DFT results

Compound & Symmetry & System & Theory & Remark & Substitution energy E$_{sub}$ [eV] \\
\hline
ordered Bi$_{2}$S$_{1.5}$Se$_{1.5}$ & No. 6 & indium-on-bismuth substitution ($\mathrm{In_{Bi}}$) (site 7 of 8), substituted fraction x = 1/16 & DFT (LDA) & - & -0.1 \\
InAs & - & zinc-on-indium substitution ($\mathrm{Zn_{In}}$), substituted fraction x = 1/16 & DFT-PBEsol & doubtful & 0.5 \\
HfTaV$_{4}$ & No. 216 & titanium-on-tantalum substitution ($\mathrm{Ti_{Ta}}$), substituted fraction x = 1/4 & DFT-PBE & - & 0.5 \\
ordered Ga$_{0.75}$Al$_{0.25}$P & No. 38 & nitrogen-on-phosphorus substitution ($\mathrm{N_{P}}$) (next to 4 Ga), substituted fraction x = 1/16 & vdW-DF-C09 & doubtful: it includes the strain energy of another functional's geometry & 0.4 \\
MoVS$_{4}$ & No. 187 & phosphorus-on-sulfur substitution ($\mathrm{P_{S}}$) (next to 3 Mo), substituted fraction x = 1/16 & SevenNet-l3i5 (machine-learned potential) & doubtful: it includes the strain energy of another functional's geometry & 0.9 \\
MoN & P63/mmc & Bi substituting for Mo (site 1 of 2), 1 in 16 & DFT (LDA) & - & 6.7 \\
Sn2Si3C5 & P3m1 & N substituting for C (site 5 of 5), 1 in 15 & DFT-PBE & - & 0.3 \\
ordered Sn$_{1.5}$Ge$_{1.5}$N$_{4}$ & No. 6 & indium-on-tin substitution ($\mathrm{In_{Sn}}$) (site 2 of 3), substituted fraction x = 1/6 & PBE+D3(BJ) & doubtful: it includes the strain energy of another functional's geometry & 1.2 \\
Ta$_{2}$CN & No. 51 & oxygen-on-nitrogen substitution ($\mathrm{O_{N}}$), substituted fraction x = 1/8 & MACE-MPA-0 (machine-learned potential) & - & -0.8 \\
SnGe$_{3}$Si$_{8}$ & No. 156 & antimony-on-silicon substitution ($\mathrm{Sb_{Si}}$) (site 5 of 8), substituted fraction x = 1/24 & DFT-PBEsol & - & 0.8 \\
rutile ZnF$_{2}$ & No. 136 & copper-on-zinc substitution ($\mathrm{Cu_{Zn}}$), substituted fraction x = 1/8 & DFT-PBE & - & 2.5 \\
Sc$_{2}$Ge$_{2}$Te$_{5}$ & No. 164 & arsenic-on-tellurium substitution ($\mathrm{As_{Te}}$) (next to 6 Ge), substituted fraction x = 1/20 & DFT (LDA) & doubtful: it includes the strain energy of another functional's geometry & 0.4 \\